Simulation summary

amorphous SiO$_{2}$ with a surface Si-CH$_{3}$ density of 4.1 nm⁻², Xe atom (no bond to the surface) of reacted XeF2 (split into Xe (with no bond to the surface), CH3F (with CH3 from the slab, with no bond to the surface) and F (on Si)), areal coverage of 0.69 per square nanometer by PBEsol ΔSCF on r2SCAN+rVV10 geometries (remark: its lab check passed, but had no case like this; one small patch, and a learned potential made the glass; other products may be lower) => core-level Xe 3d5/2 binding energy (from the vacuum level of the adsorbate-free surface, calibrated to one measured line) 675.09 eV